Simulation summary

We ran r2SCAN+rVV10, Reuss's bound at 300 K on tetragonal LiAgTe (P4/nmm) and found that its Reuss bulk modulus at 300 K by r2SCAN with dispersion forces is 33.1 GPa.

When antifluorite K2Te is calculated with r2SCAN+rVV10, Reuss's bound at 300 K, the Reuss bulk modulus at 300 K by r2SCAN with dispersion forces is 13.8 GPa.

When tetragonal K2HgSiSe4 (I-42m) is calculated with r2SCAN+rVV10, Reuss's bound at 300 K, the Reuss bulk modulus at 300 K by r2SCAN with dispersion forces is 24 GPa.

We ran r2SCAN+rVV10, Reuss's bound at 300 K on tetragonal NaAgTe (P4/nmm) and found that its Reuss bulk modulus at 300 K by r2SCAN with dispersion forces is 30.2 GPa.